Calculated properties

- HfPt4S4Se6 (Cm), sheet, 2 layers: r2SCAN+D3(BJ) mean distance to the nearest neighbour 2.453 Å, height between the outermost atoms 9.093 Å, mean spacing of the layers 5.684 Å
- Zr3Fe (Cmcm), (100) surface, 6.5 Å film: r²SCAN mean distance to the nearest neighbour 2.466 Å, distance between the film's outermost nuclei 4.883 Å, shortest distance between two atoms 2.431 Å
- CrCu$_2$S$_4$ (P$\bar{4}$2m), 2D sheet, number of layers: 2: r2SCAN+rVV10 mean distance to the nearest neighbour 2.159 Å, height between the outermost atoms 7.700 Å, mean spacing of the layers 5.139 Å
- (100)-oriented MgSbSe$_2$I surface (C2/m), 6.6 Å thick: HSE06 mean distance to the nearest neighbour 2.645 Å, distance between the film's outermost nuclei 4.853 Å, shortest distance between two atoms 2.492 Å
- (001)-oriented BiPtS surface (P2$_1$3), 9.4 Å thick: r²SCAN mean distance to the nearest neighbour 2.510 Å, distance between the film's outermost nuclei 8.086 Å, shortest distance between two atoms 2.389 Å
- (110)-oriented CoRuTiGe surface (F$\bar{4}$3m), 6.3 Å thick: PBEsol mean distance to the nearest neighbour 2.466 Å, distance between the film's outermost nuclei 4.391 Å, shortest distance between two atoms 2.378 Å
- In$_4$PdPt$_2$, (10$\bar{1}$1)-oriented film, film thickness ~7 Å, plane indexed on the ordered lattice, Mg replacing the outermost In atoms: PBEsol mean distance to the nearest neighbour 2.646 Å, height between the outermost atoms 5.133 Å, distance from a replaced site to the nearest atom of the rest of the film 2.632 Å
- (11$\bar{2}$0)-oriented Zn$_2$CuBa surface (R$\bar{3}$m), 8.5 Å thick: r²SCAN mean distance to the nearest neighbour 2.694 Å, distance between the film's outermost nuclei 7.423 Å, shortest distance between two atoms 2.442 Å
- (100)-oriented CdBa$_2$B$_2$O$_6$ surface (C2/m), 4.2 Å thick: HSE06 mean distance to the nearest neighbour 1.695 Å, distance between the film's outermost nuclei 3.861 Å, shortest distance between two atoms 1.356 Å
- (110)-oriented Au$_3$Nb$_2$ surface (I4/mmm), 8.1 Å thick: PBEsol mean distance to the nearest neighbour 2.799 Å, distance between the film's outermost nuclei 6.162 Å, shortest distance between two atoms 2.770 Å
- Sc5GeTe5 (C2/m), (100) surface, 6.0 Å film: r²SCAN mean distance to the nearest neighbour 2.783 Å, distance between the film's outermost nuclei 4.500 Å, shortest distance between two atoms 2.628 Å
- (100)-oriented Al$_2$GaTi$_3$ surface (C2/m), 8.4 Å thick: r²SCAN mean distance to the nearest neighbour 2.766 Å, distance between the film's outermost nuclei 7.143 Å, shortest distance between two atoms 2.727 Å
- (11$\bar{2}$0)-oriented Zn$_4$AuHf surface (P6/mmm), 8.6 Å thick: r²SCAN mean distance to the nearest neighbour 2.617 Å, distance between the film's outermost nuclei 6.671 Å, shortest distance between two atoms 2.437 Å
- (010)-oriented LiSeAsS surface (Cm), 13.2 Å thick: PBEsol mean distance to the nearest neighbour 2.356 Å, distance between the film's outermost nuclei 10.60 Å, shortest distance between two atoms 2.179 Å
- (10$\bar{1}$0)-oriented In$_3$Pt$_2$RhMg$_3$ surface (P$\bar{6}$2m), 6.7 Å thick: PBEsol mean distance to the nearest neighbour 2.703 Å, distance between the film's outermost nuclei 5.127 Å, shortest distance between two atoms 2.689 Å
- (101)-oriented RuV$_8$ surface (I4/mmm), 5.6 Å thick: r²SCAN mean distance to the nearest neighbour 2.415 Å, distance between the film's outermost nuclei 4.391 Å, shortest distance between two atoms 2.392 Å